According to r²SCAN on r²SCAN+rVV10 geometries, a surface Ga atom (bonded to 3 O, and to Cl of the adsorbate; 1.1 Å below the adsorbate-free surface's top heavy atom) beside reacted Si2Cl6 (split into Cl5Si2 (on O and Zn) and Cl (on Ga)) on clean amorphous InGaZnO4 surface (θ = 0.86 nm⁻²) (remark: one small patch, and a learned potential made the glass; other products may be lower) has an initial-state Bader charge of Ga (no core hole) of 1.83 e and a Bader charge of Ga with the core hole (hole charge included) of 2.20 e.
According to r²SCAN with semicore states, an O atom (bonded to 3 Ga at 1.86 to 2.05 Å) in amorphous 1:3:2 indium-gallium-zinc oxide (defect-free quenched configuration #5) (remark: such values missed their lab check; a learned potential made the glass; the sign means little, as η is near 1) has an electric quadrupole coupling constant C_Q of the O-17 nucleus of 4.58 MHz.
At the HSE06 (partly with r²SCAN force constants) + T-matrix and Boltzmann transport level, the Sb_Ge defect in diamond-cubic germanium (net charge +1 per defect, number density 1 x 10^20/cm^3, scattering by free charge carriers excluded) (remark: the same calculation in r2SCAN missed its lab check on dopants that give free carriers) shows a mode-averaged phonon-defect scattering rate at ν = 0.5 THz of 0.0060 ns⁻¹, a mode-averaged phonon-defect scattering rate at ν = 1 THz of 0.13 ns⁻¹, a mode-averaged phonon-defect scattering rate at ν = 1.5 THz of 1.3 ns⁻¹, a mode-averaged phonon-defect scattering rate at ν = 2 THz of 19 ns⁻¹, a mode-averaged phonon-defect scattering rate at ν = 3 THz of 14 ns⁻¹ and a mode-averaged phonon-defect scattering rate at ν = 4 THz of 5.2 ns⁻¹.
According to B2GP-PLYP-D3(BJ)//ωB97X-D3(BJ), the gas-phase ion-pair formation e⁻ + AlMe(OiPr) → Al(OiPr)⁺ + CH3⁻ + e⁻ (remark: not checked against measurements) has a 0 K thermochemical threshold energy of 9.84 eV.
According to r²SCAN+rVV10, pseudomorphic osmium on a bare MgO (100) surface (overlayer coverage Θ = 1 monolayer) has a Φ of 4.75 eV, a shortest distance between the first layer and substrate O atoms of 2.08 angstrom, a q_Bader per atom (first layer) of -0.20 e, a surface-layer spin moment per atom, magnitude, from Hirshfeld analysis of 1.28 μ_B and an ε_d − E_F (top layer) of -1.25 eV.
According to RPBE on PBEsol geometries, Al on Mo's site at the 1/2⟨111⟩ edge dislocation in Mo (molybdenum) in Im-3m (Burgers vector b = 1/2⟨111⟩, ξ = ⟨112⟩, glide on (110), linear defect density of 1 per 7.7 Å) (remark: the same calculation in r2SCAN missed its lab check in other metals) has a defect–dislocation binding energy, positive for attraction of 0.45 eV.
At the r²SCAN ΔSCF on r²SCAN+rVV10 geometries level, a C atom (in C2H5Cl3Mo; bonded to 3 H and C) of the adsorbed product of the step O-MoCl4* + BEt3 → O-MoEtCl3* + BEt2Cl (earlier: MoCl5 binds at O-H and loses Cl as HCl) on α-cristobalite SiO2(101) with 4.9 single silanols per nm² (coverage 0.61 per nm²) (remark: its lab check passed, but had no case like this; the product may have lower forms) shows a binding energy E_b of the carbon 1s level with respect to the vacuum level of the surface without adsorbates (calibrated to one measured line) of 290.54 eV.
At the PBEsol ΔSCF on r²SCAN+rVV10 geometries level, a C atom (bonded to 3 H and Al, and to Ir of the surface) of intact adsorbed AlMe2Cl on Ir(111) (clean surface) (θ = 0.98 nm⁻²) (remark: its lab check passed, but had no case like this; partly dissociated, with a bond stretched by over 18%) shows a C 1s binding energy (referenced to the Fermi level, calibrated to one measured line) of 283.65 eV.
At the r²SCAN ΔSCF level, the Li_Ga defect in monoclinic gallium oxide (charge -2, on the Ga site with 6 O at 1.94 to 2.07 Å, atom: Ga with 6 O at 1.87 to 2.16 Å, 3.0 Å from the defect) (remark: such values missed their lab check, which had only other elements) shows a Ga 2p core-level shift relative to the same site in the perfect crystal of -0.98 eV, a Ga 2p core-level shift with respect to the site-averaged pristine bulk value of -1.02 eV, an initial-state contribution to the Ga 2p core-level shift relative to the same site in the perfect crystal of -0.98 eV and a screening contribution to the Ga 2p binding-energy shift with respect to the corresponding site in the pristine crystal of 0.00 eV.
According to a collision-limit estimate on ωB97M(2)//PBE0-D3(BJ), the gas-phase reaction BCl2Br → BClBr + Cl (remark: not checked against measurements) has an upper-limit estimate of log10(k_∞ / s⁻¹) at T = 200 °C of -37.4, an upper-limit estimate of log10(k_∞ / s⁻¹) at T = 300 °C of -27.9 and an upper-limit estimate of log10(k_∞ / s⁻¹) at T = 400 °C of -21.2.
At the B2GP-PLYP-D3(BJ)//ωB97X-D3(BJ) level, the gas-phase ion-pair formation e⁻ + Mo(NtBu)Br2 → MoBr2⁻ + NtBu⁺ (rearranged) + e⁻ (remark: not checked against measurements) shows a 0 K thermochemical threshold energy of 8.76 eV.
According to ωB97X-D3(BJ), gaseous AlH2(NHtBu)⁻ (doublet, anion of: (tert-butylamido)dihydridoaluminium) (remark: the ion is at best metastable) has a ZPVE of 4.083 eV.